DFT results

## InAs (space group Pa-3), (001) surface, 3.7 Å film
r2SCAN meta-GGA results
surface energy γ: 0.32 J/m2
experimental value: InAs (F-43m): surface energy 0.43 J/m² (single crystal, (110) face, indentation)

## InGaPAs (space group Cm, #8), (010) facet, 6.2 Å film
PBE+D3 results
EA: 4.36 eV

## tetragonal WO₃ (space group P4/nmm, #129)
CHGNet 0.3.0 (machine-learned potential) results
bulk modulus B0: 164 GPa
experimental value: WO3 (P21/c): bulk modulus 27 GPa

## PbSn (space group R-3m, #166), (11-20) facet, 6.8 Å film
DFT (PBEsol) results
mean nearest-neighbour distance: 3.105 Å
distance between the top and bottom atomic planes of the slab: 4.737 Å
shortest nearest-neighbor distance: 3.008 Å